Calculated properties

## isolated Hf adatom on the bare TaC(100) surface
transition-state theory on RPBE with r2SCAN+rVV10's prefactor results
remark: the same calculation in r2SCAN+rVV10 missed its lab check on barriers
adatom hop rate per path along the easy diffusion direction at 25 °C: 2.2e+10 s⁻¹

## initially bare (111)-oriented Cu₂O after a surface uptake of 9.7 × 10¹⁴ HBr/cm², 1.24 nm² cell
r2SCAN+rVV10 results
remark: a rebuilt layer, which a real surface needn't reach
Bader charge before modification (mean), lifted surface Cu bonded to 3 added Br: 0.64 e
mean net Bader charge after modification, lifted surface Cu atoms bonded to 3 added Br atoms: 0.47 e

## CHC* → C2* + H* on Al/Cu-terminated θ-CuAl₂(101)
rev-vdW-DF2 results
remark: this method missed its lab check; the surface itself rearranges
Ea from the adsorbed reactant: 1.42 eV

## Zn_2 adsorbed on a 2D h-BN monolayer, lowest form found, unreacted with the surface
GGA-PBEsol results
remark: the same calculation in r2SCAN+rVV10 missed its lab check
Eb = [n E_adatom/slab − E_cluster/slab − (n − 1) E_slab]/n: 0.06 eV
detachment energy of one atom to an isolated adatom: 0.13 eV
energy per atom relative to the bulk metal: 1.47 eV
mean adsorption energy per atom relative to free atoms (positive = exothermic): 0.11 eV

## SiH₄* → SiH₃* + H* over Si-terminated NbSi₂(10-12) in the presence of 7.8 CH₃O per nm², 1.53 nm² cell
RPBE//rev-vdW-DF2 results
remark: not checked against measurements; the surface itself rearranges; an adsorbed state may be short-lived; it may split as it lands; the layer rearranges into a higher form than its reference, and a lower one may exist
ΔE of reaction with adsorbates at infinite separation: 0.81 eV

## zincblende indium phosphide, pair made of a C dopant on a P site and a P-on-In antisite defect (CP–PIn), charge +1, C3v symmetry, local vibrational mode: the highest of 8 found about its light atoms, mainly a stretch of P-C
PBEsol at r2SCAN's lattice results
remark: further local modes may be missing
harmonic vibrational frequency (64-site supercell, single k-point): 654 cm-1

## O_i point defect near the interface of a-HfO₂ on a-InGa₃Zn₂O₈, 0.1 Å into the amorphous HfO2 from interface 2, bonded to 1 Hf + 2 O at charge +2, bonded to 2 Hf + 1 In at charge -2
HISS results
remark: one site in one model; the same calculation in HSE06 missed its lab check
U_eff (q = +1): -0.01 eV
U_eff (q = 0): 1.74 eV

## lithium fluoride (LiF) (space group Fm-3m), in shear on (110) along [1-10], other stresses relaxed
r2SCAN meta-GGA results
remark: past the first instability in r2SCAN
lowest Christoffel eigenvalue ρv² over all propagation directions at 14% shear strain: 24.4 GPa
lowest Christoffel eigenvalue ρv² over all propagation directions at 21% shear strain: 8.0 GPa

## hexagonal lanthanum oxide, Ge dopant on a La site (GeLa), charge 0, spin 1/2, about C3v symmetry, nucleus: La with 7 O at 2.34 to 2.78 Å, 6.65 Å from the atom with the most spin
PBEsol on HSE06 geometries results
remark: this charge is never the stable one
net spin within the atom's Voronoi cell: 0.001 electrons

## amorphous Ga2O3, Ga atom (bonded to 4 O at 1.77 to 1.95 Å), defect-free, quenched sample 7
HSE06 on r2SCAN geometries results
remark: such values missed their lab check; a learned potential made the glass; the sign means little, as η is near 1
⁷¹Ga NMR quadrupolar coupling parameter C_Q: -24.6 MHz

## bixbyite indium oxide (space group Ia-3), N dopant on an O site (NO), net spin 1 μB at charge 0 and 0 μB at charge -1
HISS results
remark: the host also self-traps holes; such values missed their lab check
0 K emission peak width (FWHM) for capture of a VBM hole by the -1 charge state: 0.47 eV

## clean (10-10) facet of GaN, ordered monolayer of the amine C10H6F17N (R-NH2 → RNH2*, R = 1H,1H,2H,2H-perfluorodecyl)
rev-vdW-DF2 results
remark: this kind of calculation missed its lab check; at one density or more, protons moved, so the layer isn't quite the equation's product
most stable coverage by energy per molecule (among 2.03, 2.43 and 3.04): 2.03 molecules/nm²

## the aqueous cleavage of the Ge-O bond of Ge(OH)-OGeOH (a cluster model of GeO) by HF with H3O⁺, 3 further explicit waters, etchant at 1 mol/L, its parts already together, associative path
ωB97M-V/SMD//B3LYP-D4 results
remark: this method missed its lab check; the change with temperature is unreliable
free energy of activation ΔG_act (80 °C, max. rise from reactants or any prior minimum): 25.8 kJ/mol
log10(k_Eyring/s⁻¹) per bond at 80 °C with 1 mol/L pre-associated etchant: 9.0

## CoF2(110), reaction Co* + F* + Hhfac(g) → Co(hfac)* + HF(g) at a top Co atom (originally bonded to 5 F), 1.25 nm² cell
r2SCAN+rVV10 results
remark: not checked against measurements
ligand-uptake reaction energy: -0.91 eV

## amorphous W45Si30C25, melt-quenched, atoms at rest
LDA + Kubo-Greenwood on PBEsol geometries results
remark: the same calculation in r2SCAN missed its lab check on glasses; some light atoms bonded to each other; not fully relaxed; a learned potential made the glass
residual resistivity: 219 μΩ-cm

## bare Ge(100), with buckled dimers (p(2×2)), N atom (bonded to H and 2 Si, and to Ge of the surface) of intact adsorbed SiMe3(NHSiMe3), coverage 0.78 per nm²
r2SCAN+rVV10 results
bond distance R(N–H): 1.03 angstrom
bond distance R(N–Si): 1.83 angstrom
adsorbate–substrate bond distance d(N–Ge): 2.22 angstrom
height h above the top non-H atom of the adsorbate-free slab: 1.7 angstrom

## N₂O on the (110) surface of molybdenum precovered with 10.7 CO species per nm², 1.12 nm² cell
RPBE//rev-vdW-DF2 results
remark: the same calculation in rev-vdW-DF2 missed its lab check on clean surfaces; an adsorbed state may be short-lived
binding energy to the surface (negative if bound): 0.49 eV

## V_As defect in the interface region of HfO₂ on GaAs(110), 0.9 Å into the GaAs from interface 1, the upper (110) face of GaAs against HfO2, at a site bonded to 3 Ga + 1 Hf
HSE06 hybrid DFT results
remark: one site in one model; this method missed its lab check
isotropic 69Ga hyperfine splitting constant of the atom bearing the most spin density, in the 0 charge state: 710.3 MHz

## α-cristobalite SiO2(101) with 4.9 single silanols per nm², reaction O-H* + GeCl4 + NH3 → O-GeCl3* + NH3·HCl (first ligand exchange), 1.63 nm² cell
HSE06-D3(BJ)//r2SCAN+rVV10 with a ωB97M-V cluster correction results
remark: not checked against measurements
co-adsorption energy of both molecules before reaction, negative if bound: -1.20 eV
energy change on going from infinitely separated reactants to surface-bound products, before any desorb: -1.79 eV

## conversion of adsorbed CH₃OH and adsorbed bromine into adsorbed CH₃O and adsorbed HBr on W(110)
harmonic transition-state theory on r2SCAN+rVV10//rev-vdW-DF2 results
remark: the same calculation in rev-vdW-DF2 missed its lab check on barriers
log10 of the forward rate constant in s⁻¹ at 200 °C, per site at unit coverages: -1.6
log10 of the forward rate constant in s⁻¹ at 300 °C, per site at unit coverages: 0.8
log10 of the forward rate constant in s⁻¹ at 400 °C, per site at unit coverages: 2.5
log10 of the site-normalized backward rate constant in s⁻¹ at unit coverages, 300 °C: 9.4

## amorphous multicomponent oxide with In, Ga and Zn cations in a mole ratio of 2:1:2, O atom (bonded to 1 Ga and 2 Zn; to 1 In, 1 Ga and 1 Zn without the defect; 3.29 Å from the defect) at interstitial H (charge -1; as a hydroxyl; nearest metals Zn at 2.4 Å, In at 2.5 Å, Zn at 2.7 Å, In at 2.9 Å and In at 3.0 Å)
LAK on r2SCAN geometries results
remark: such values missed their lab check; a learned potential made the glass; it may ionize in a larger cell; metals trap two of the electrons, and in HSE06 such forms are almost never as stable as charge +1
¹⁷O NMR quadrupolar coupling parameter C_Q: 4.61 MHz

## bare Ta(110) surface, ordered monolayer of the carboxylic acid C12H25NO2 (R-COOH → RCOO* + ½ H2, R = 11-aminoundecyl), 5.21 molecules per nm², 2 per cell
optB88-vdW on rev-vdW-DF2 geometries results
remark: not checked against measurements; noisy by about 0.05 eV
substrate workfunction (WF) before SAM deposition: 4.99 eV

## β-Si₃N₄(0001) with 6.0 NH₂/nm² and 6.0 NH/nm², band of the symmetric C-H stretch of CH2 bonded to C and Ru (2 modes per cell) at the reacting site after the step Ru(dmbd)(CO)3 → Ru(dmbd)(CO)2* + CO (dmbd = 2,3-dimethylbutadiene), 1.5 nm² cell
GGA-PBEsol results
remark: such values missed their lab check in r2SCAN+rVV10; the product may have lower forms
harmonic band position averaged over modes with intensities as weights: 3009 cm-1

## cobalt monosilicide (CoSi) (space group P2₁3), N bound to the Co vacancy, N next to 3 Si and 1 Co, including the vacancy's formation, N taken from NH3 with release of H2, removed Co referred to the pure element
r2SCAN+rVV10 on rescaled r2SCAN geometries results
remark: not checked against measurements
solution energy without ZPE correction: 4.36 eV
ZPE-corrected solution energy (ZPE from r2SCAN): 3.94 eV

## decomposition of Si₂H₆* to SiH₃SiH₂* + H* over silicon-terminated NiSi₂(111) with preadsorbed nickel (15.6 atoms/nm²), 1.15 nm² cell
RPBE//rev-vdW-DF2 results
remark: not checked against measurements; the surface itself rearranges; an adsorbate has partly split
ΔE of reaction with adsorbates at infinite separation: 0.09 eV

## amorphous In-Ga oxide (In:Ga = 1:5), O atom (bonded to 3 Ga; 3.02 Å from the defect) at an O vacancy (charge 0; the missing O was bonded to 3 Ga; nearest metals Ga at 1.5 Å, Ga at 1.8 Å, Ga at 2.4 Å, Ga at 2.9 Å and In at 3.6 Å)
r2SCAN meta-GGA results
remark: such values missed their lab check; a learned potential made the glass
¹⁷O NMR quadrupolar coupling parameter C_Q: 4.84 MHz
η (EFG): 0.45

## titanium aluminide (TiAl) (space group P4/mmm), isolated [100] nanowire with a diameter of 1.01 nm, made, indices of the four-atom cell, 20 atoms per repeat, as Al10Ti10, 300 K, current along the wire, by projection on atomic spheres
r2SCAN meta-GGA results
remark: magnetic here, unlike the bulk, perhaps spuriously
ballistic conductance fraction at undercoordinated sites: 84.0 %

## Ge on Hf's site near the interface of amorphous HfO2 on amorphous SiO2, 0.1 Å into the amorphous HfO2 from interface 2, at a site bonded to 7 O
HSE06 hybrid DFT results
remark: one site in one model; a metastable level; includes a wider rearrangement of the stack; involves a charge at which the stack's own anions bond to each other; not converged with the cell's size; this method missed its lab check
(+2/+1) charge transition level above the VBM of amorphous HfO₂: 1.85 eV
energy from the +2/+1 transition level up to the amorphous HfO₂ CBM: 3.71 eV
(+2/+1) charge transition level above the VBM of amorphous SiO₂: 2.31 eV
energy from the +2/+1 transition level up to the amorphous SiO₂ CBM: 5.16 eV

## HZO (HfZrO₄) (space group Pc), pair made of a W dopant on a Hf site and an Y dopant on a Hf site (WHf–YHf), polar orthorhombic phase, Hf and Zr in alternate (001) planes, charge 0, spin 1/2, about C1 symmetry, nucleus: Hf with 7 O at 2.08 to 2.22 Å, 3.75 Å from the atom with the most spin
PBEsol on HSE06 geometries results
net spin within the atom's Voronoi cell: 0.002 electrons

## interstitial H near the interface of HfSiO4 on Si(001), 0.2 Å into the amorphous HfSiO4 from interface 2, the lower (001) face of Si against HfSiO4, bonded to 2 Si at charge +1, bonded to 1 Si at charge -1
HSE06 hybrid DFT results
remark: one site in one model; this method missed its lab check; includes rebonding
E − Ev of Si for the vertical 0 → +1 transition: -0.12 eV
E_rel (q: 0 → +1, after the vertical transition): 0.59 eV
configuration coordinate displacement ΔQ for the +1/0 transition: 6.1 amu^½ Å

## gas-phase oxidative addition Pt(acac)2 + N2H4 → Pt(acac)2(NH2)2, acac: acetylacetonate
PW6B95-D3(BJ)//ωB97X-D3(BJ) results
remark: the same calculation in ωB97M-V missed its lab check on transition metals' reaction enthalpies
enthalpy of reaction at 298 K: -1.2 kJ/mol

## bare Pt(111) surface, ordered monolayer of the carboxylic acid C13H26O2 (R-COOH → RCOO* + ½ H2, R = dodecyl), 3.75 molecules per nm², 1 per cell
optB88-vdW on rev-vdW-DF2 geometries results
remark: not checked against measurements; noisy by about 0.05 eV
substrate workfunction (WF) before SAM deposition: 6.00 eV